Calculated properties

## Mg₄MnSe₂Te₃ (Imm2, orthorhombic)
r2SCAN+rVV10 results
remark: not the ground state
volume: 29.9 Å³ per atom

## InGa₂BP₄ (Cm, monoclinic)
vdW-DF2 results
remark: doubtful: it includes the strain energy of another functional's geometry
formation energy: -0.12 eV per atom